With DFT-r2SCAN, we obtain for TiGeSe (space group P4/nmm) a formation energy per atom of -0.86 eV per atom.
With SevenNet-0 (machine-learned potential), we obtain for Cu2O3S (space group P2_1/c) a formation energy per atom of -0.74 eV per atom.
Calculations on Ba2SnO4 (space group Fddd) with r²SCAN+D3(BJ) yield a formation energy per atom of -2.56 eV per atom.
With DFT-r2SCAN, we obtain for Ga3Ti2Zn (space group Cmmm) a formation energy per atom of -0.47 eV per atom.
With PET-MAD-S 1.6 (machine-learned potential), we obtain for Pt2SSe5Zr (space group P3m1) (remark: doubtful: it includes the strain energy of another functional's geometry) a formation energy per atom of -0.82 eV per atom.
Calculations on InLi3Ni4Sc8 (space group I4/mmm) with PET-OMat-S (machine-learned potential) yield a formation energy per atom of -0.29 eV per atom.
Calculations on SSc6SiTe4 (space group C2/m) with PET-MAD-S 1.6 (machine-learned potential) yield a formation energy per atom of -1.39 eV per atom.
Calculations on Sr2Ni3O5 (space group Cmmm) with DFT (LDA) (remark: doubtful: it includes the strain energy of another functional's geometry) yield a formation energy per atom of -1.91 eV per atom.
Calculations on SnPd2Te3Se3 (space group P3m1) with rev-vdW-DF2 yield a formation energy per atom of -0.28 eV per atom.
Calculations on InNi2PdSb (space group P3m1) with DFT (LDA) (remark: doubtful: it includes the strain energy of another functional's geometry) yield a formation energy per atom of -0.28 eV per atom.
Calculations on P3Rh4Sr (space group P4/mmm) with DFT-PBEsol yield a formation energy per atom of -0.94 eV per atom.
With DFT-HSE06, we obtain for CrH6Na3 (space group C2/m) a formation energy per atom of -0.23 eV per atom.
Calculations on ordered PtS0.5Se0.5Te (space group R3m) with DFT (LDA) yield a formation energy per atom of -0.08 eV per atom.
With DFT-r2SCAN, we obtain for As5In6P (space group C222) a formation energy per atom of -0.39 eV per atom.
Calculations on AsCaIZn (space group R-3m) with rev-vdW-DF2 yield a formation energy per atom of -1.13 eV per atom.
Calculations on MnZn12 (space group Im-3) with SevenNet-l3i5 (machine-learned potential) yield a formation energy per atom of 0.01 eV per atom.